Computed values

r2SCAN+rVV10 with HSE06 band edges gives η′-Cu$_{6}$Sn$_{5}$(110) on a cubic SrCl$_{2}$(111) substrate, coincidence cell 2 (remark: this method failed a lab check: a barrier's change between two metals on one substrate) an electron Schottky barrier of 2.32 eV and a hole Schottky barrier of 4.33 eV.
r2SCAN+rVV10 predicts that hexagonal TaB$_{2}$(10-11) on hexagonal WSe$_{2}$(0001) (remark: this method failed a lab check: work of separation) has an ideal work of separation of 0.609 J/m2.
r²SCAN gives Ir on amorphous Al2O3 (remark: a learned potential made the glass) a work function of the separated electrode of 5.19 eV and an unrelaxed W$_{ad}$ of 1.41 J/m2.
r2SCAN+rVV10 predicts that cubic TiN(100) on zircon-type CaCrO$_{4}$(100) has a shortest nearest-neighbour distance across the interface of 1.97 Å and an interfacial dipole shift of -2.37 eV.
r2SCAN+rVV10 gives cubic TlBr(110) on cubic SrTiO$_{3}$(110) an ideal work of separation of 0.842 J/m2, a shortest nearest-neighbour distance across the interface of 2.78 Å and an interfacial dipole shift of -0.400 eV.
r2SCAN+rVV10 with HSE06 band edges gives L12 Ni$_{3}$Si(100) on a β-ThCl$_{4}$(101) substrate (remark: this method failed a lab check: a barrier's change between two metals on one substrate) an electron Schottky barrier of 1.36 eV and a hole Schottky barrier of 3.72 eV.
r2SCAN+rVV10 predicts that tetragonal V$_{5}$Si$_{3}$(110) on hexagonal PbI$_{2}$(0001) [4H polytype] (remark: this method failed a lab check: work of separation) has an ideal work of separation of 1.31 J/m2.
r2SCAN+rVV10 predicts that monoclinic Pd$_{7}$Se$_{2}$(10-1) on olivine-type BeAl$_{2}$O$_{4}$(101) has a shortest nearest-neighbour distance across the interface of 2.04 Å and an interfacial dipole shift of 0.579 eV.
r2SCAN+rVV10 gives anti-Ruddlesden–Popper Ca$_{4}$Bi$_{2}$O(001) on trigonal ZrSe$_{2}$(0001) an ideal work of separation of 0.584 J/m2, a shortest nearest-neighbour distance across the interface of 2.98 Å and an interfacial dipole shift of -1.17 eV.
r2SCAN+rVV10 predicts that R-3m RbTbSe2(0001) on P63/mmc InSe(0001) has an ideal work of separation of 0.305 J/m2, a shortest nearest-neighbour distance across the interface of 3.69 Å and an interfacial dipole shift of -2.85 eV.
r2SCAN+rVV10 gives Fm-3m NaF(100) on I4/mmm SnF4(001) an ideal work of separation of 0.140 J/m2, a shortest nearest-neighbour distance across the interface of 2.51 Å and an interfacial dipole shift of -0.171 eV.
r2SCAN+rVV10 with HSE06 band edges predicts that F-43m ZnTe(110) on I-43m Li3NbO4(110) has a VBO (ZnTe − Li$_{3}$NbO$_{4}$) of 2.98 eV and a CBO (ZnTe − Li$_{3}$NbO$_{4}$) of -0.465 eV.
r2SCAN+rVV10 predicts that cubic HfO$_{2}$(111) on orthorhombic SrCaSi(001) has an ideal work of separation of 1.22 J/m2, a shortest nearest-neighbour distance across the interface of 2.23 Å and an interfacial dipole shift of 0.874 eV.
r2SCAN+rVV10 with HSE06 band edges gives bcc Mo(100) on a tetragonal Zr$_{3}$GeO$_{8}$(001) substrate (remark: this method failed a lab check: a barrier's change between two metals on one substrate) an electron Schottky barrier of 1.45 eV and a hole Schottky barrier of 4.27 eV.
HSE06 + SOC gives the In$_{0.625}$Al$_{0.375}$As$_{0.3125}$P$_{0.6875}$/MgS$_{0.6875}$Se$_{0.3125}$ heterojunction (substrate: GaAs(110)) a VBO (In$_{0.625}$Al$_{0.375}$As$_{0.3125}$P$_{0.6875}$ − MgS$_{0.6875}$Se$_{0.3125}$) of 1.86 eV, a computed band gap of In$_{0.625}$Al$_{0.375}$As$_{0.3125}$P$_{0.6875}$ of 1.79 eV and a computed band gap of MgS$_{0.6875}$Se$_{0.3125}$ of 3.99 eV.
r²SCAN gives Ca on ZnS(001) a specific interface energy γ$_{i}$ of -5.17 J/m2.
r2SCAN+rVV10 with HSE06 band edges gives Fm-3m MnSe(100) on F-43m GaAs(100) a VBO (MnSe − GaAs) of -0.525 eV and a CBO (MnSe − GaAs) of 0.366 eV.
r2SCAN+rVV10 with HSE06 band edges predicts that hexagonal Nb$_{2}$AlC(0001) on a cubic KZnF$_{3}$(110) substrate, coincidence cell 2 (remark: this method failed a lab check: a barrier's change between two metals on one substrate) has an electron Schottky barrier of 2.07 eV and a hole Schottky barrier of 4.30 eV.
r2SCAN+rVV10 gives I-42d CdSnAs2(101) on Pm-3m KHgF3(110) an ideal work of separation of 1.25 J/m2, a shortest nearest-neighbour distance across the interface of 1.99 Å and an interfacial dipole shift of -0.667 eV.
r2SCAN+rVV10 predicts that Fm-3m PtIn2(110) on F-43m AlSb(110) has a shortest nearest-neighbour distance across the interface of 2.47 Å and an interfacial dipole shift of -0.00801 eV.
r2SCAN with HSE06 band edges gives the Na–InGaAs$_{2}$(001) interface (remark: this method failed a lab check: a barrier's change between two contacts on one III–V crystal; this method failed a lab check: a barrier's change between two nitrides or other such compounds on Si or Ge) an electron Schottky barrier of -0.268 eV and a hole Schottky barrier of 0.786 eV.
a dielectric-dependent hybrid + SOC predicts that the β-AlGaO$_{3}$/β-Al$_{1.25}$Ga$_{0.75}$O$_{3}$ heterojunction (substrate: β-Al$_{0.5}$Ga$_{1.5}$O$_{3}$(001)) (remark: this method failed a lab check: barrier for holes) has a VBO (β-AlGaO$_{3}$ − β-Al$_{1.25}$Ga$_{0.75}$O$_{3}$) of 0.102 eV.
r2SCAN+rVV10 with HSE06 band edges gives F-43m SiC(111)B on R3m MoS2(0001) a VBO (SiC − MoS$_{2}$) of -0.251 eV and a CBO (SiC − MoS$_{2}$) of 0.562 eV.
HSE06 + SOC gives the Ge/Si$_{0.1875}$Ge$_{0.8125}$ heterojunction (substrate: Si$_{0.25}$Ge$_{0.75}$(110)) a CBO (Si$_{0.1875}$Ge$_{0.8125}$ − Ge) of 0.0728 eV, a VBO (Ge − Si$_{0.1875}$Ge$_{0.8125}$) of 0.195 eV, a computed band gap of Ge of 0.646 eV and a computed band gap of Si$_{0.1875}$Ge$_{0.8125}$ of 0.914 eV.